First-principles data

r2SCAN on HSE06 geometries run on ZrSiO4 (No. 141), substitutional yttrium on the zirconium site (Y_Zr), charge +1, spin 1, about C1 symmetry, nucleus: Si with 4 O at 1.60 to 1.66 Å, 3.54 Å from the atom with the most spin (remark: the isotropic part lacks core polarization) finished: isotropic ²⁹Si hyperfine coupling a = 11.3 MHz, axial ²⁹Si hyperfine coupling b (A∥ = a + 2b) = -0.38 MHz